Within r²SCAN with HSE06 band edges, Mn on Si's site in 3C-SiC (F-43m) (remark: less sure for a partly filled d or f shell; this method missed its lab check) is found to have a transition level above valence band (+1/0) of 1.54 eV, a transition level below conduction band (+1/0) of 0.68 eV, a transition level above valence band (0/-1) of 2.00 eV and a transition level below conduction band (0/-1) of 0.22 eV.